Calculated properties

* Ir3PtSn4 in P6_3/mmc: DFT-r2SCAN theoretical density 13.17 g/cm3, formation energy with respect to competing phases -1 meV atom⁻¹, E_coh 5.36 eV per atom, DOS at the Fermi level 0.40 per eV per atom
* AgAlSiTe4 in I-4: r2SCAN+rVV10 theoretical density 5.26 g/cm3, formation energy with respect to competing phases -7 meV atom⁻¹, E_coh 3.38 eV per atom
* NbMo3O8 in P1: r2SCAN+rVV10 theoretical density 6.34 g/cm3, formation energy with respect to competing phases 27 meV atom⁻¹, E_coh 6.28 eV per atom, DOS at the Fermi level 0.19 per eV per atom
* Li3Cd4SbTe8 in P-4: r2SCAN+rVV10 theoretical density 5.06 g/cm3, formation energy with respect to competing phases 77 meV atom⁻¹, E_coh 2.60 eV per atom